With PBEsol, we obtain for Ti2GeC MAX phase (P63/mmc) (r²SCAN geometry) a Fermi velocity averaged over the Fermi surface of 5.32 ×10⁵ m/s.
Calculations on alpha-PdBi2 (C2/m) (r2SCAN structure, axes b < c < a) with r2SCAN+SOC yield a Fermi velocity averaged over the Fermi surface of 6.21 ×10⁵ m/s.
With r²SCAN, we obtain for SrNiSi3 (I4mm) (r2SCAN structure) a Fermi velocity averaged over the Fermi surface of 7.31 ×10⁵ m/s.
Calculations on LaAl4 (I4/mmm) (r²SCAN geometry) with LAK yield a Fermi velocity averaged over the Fermi surface of 7.02 ×10⁵ m/s.
Calculations on La3TiBi5 (P63/mcm) (r²SCAN geometry) with r2SCAN+SOC (remark: without dispersion, so weakly bound layers or chains may lie too far apart) yield a Fermi velocity averaged over the Fermi surface of 5.32 ×10⁵ m/s.
With PBEsol, we obtain for BaZn2Sn2 (P4/nmm) (r²SCAN geometry) a Fermi velocity averaged over the Fermi surface of 9.90 ×10⁵ m/s.
Calculations on B2 RuAl (Pm-3m) (r²SCAN geometry) with r²SCAN yield a Fermi velocity averaged over the Fermi surface of 7.30 ×10⁵ m/s.
With PBEsol, we obtain for hcp Zn (r²SCAN geometry) a Fermi velocity averaged over the Fermi surface of 15.8 ×10⁵ m/s.
Calculations on Nb2Te3 (C2/m) (r²SCAN geometry, b < c < a setting) with r²SCAN (remark: without dispersion, so weakly bound layers or chains may lie too far apart) yield a Fermi velocity averaged over the Fermi surface of 2.36 ×10⁵ m/s.
With HSE06, we obtain for orthorhombic OsB2 (Pmmn) (r2SCAN structure, axes a < c < b) a Fermi velocity averaged over the Fermi surface of 8.03 ×10⁵ m/s.
With PBEsol, we obtain for Rh5B4 (P63/mmc) (r²SCAN geometry) a Fermi velocity averaged over the Fermi surface of 4.13 ×10⁵ m/s.
With LAK, we obtain for V2H (C2/m) (r2SCAN structure, axes b < a < c) (remark: the lattice has imaginary phonons at 295 K in one or more functionals) a Fermi velocity averaged over the Fermi surface of 4.50 ×10⁵ m/s.
Calculations on Pd5CdAs (P4/mmm) (r²SCAN geometry) with HSE06 yield a Fermi velocity averaged over the Fermi surface of 8.72 ×10⁵ m/s.
With r2SCAN+SOC, we obtain for TiNiGe (Pnma) (r2SCAN-optimized geometry with lattice parameters b < a < c) a Fermi velocity averaged over the Fermi surface of 2.23 ×10⁵ m/s.
Calculations on La6Ge3I5 (C2/m) (r²SCAN geometry, b < c < a setting) with PBEsol (remark: without dispersion, so weakly bound layers or chains may lie too far apart) yield a Fermi velocity averaged over the Fermi surface of 4.15 ×10⁵ m/s.
Calculations on CrB-type VB (r²SCAN meta-GGA geometry, axes labelled b, a, c from longest to shortest) with PBEsol yield a Fermi velocity averaged over the Fermi surface of 4.49 ×10⁵ m/s.